Simulation summary

Calculations on L12 YAl3 in Pm-3m with LDA yield a lowest zone-centre optic mode frequency (negative when imaginary) of 184.2 1/cm. With PBE, we obtain for a 2D slab of VTe₂ a lowest zone-centre optic mode frequency (negative when imaginary) of 84.86 1/cm. Calculations on rhombohedral NbSn₃S₈ in No. 166 with r2SCAN yield a lowest zone-centre optic mode frequency (negative when imaginary) of -48.60 1/cm. Calculations on hexagonal TiAl in No. 187 ((112̄0) plane strained biaxially by -0.8%) with EAM (force field) yield a lowest zone-centre optic mode frequency (negative when imaginary) of 94.25 1/cm. With PBEsol, we obtain for HfZrO4 in P-4m2 (at 16 GPa) a lowest zone-centre optic mode frequency (negative when imaginary) of 140.2 1/cm. With PBEsol, we obtain for orthorhombic BAl₂P₂As in No. 44 a lowest zone-centre optic mode frequency (negative when imaginary) of 133.5 1/cm, an average electronic part of the relative permittivity of 9.976 and a static refractive index n(0) averaged over directions of 3.158. In experiments on Na2SO4 (Fddd), the refractive index is 1.464 (298 K). With PBE+D3(BJ), we obtain for thenardite (Na2SO4) in Fddd a lowest zone-centre optic mode frequency (negative when imaginary) of 84.98 1/cm, an average electronic part of the relative permittivity of 2.261 and a static refractive index n(0) averaged over directions of 1.504. With r2SCAN+D3(BJ)-ATM, we obtain for trigonal Ga₂AlPAs₂ in No. 156 a lowest zone-centre optic mode frequency (negative when imaginary) of 63.89 1/cm and an average electronic part of the relative permittivity of 9.611.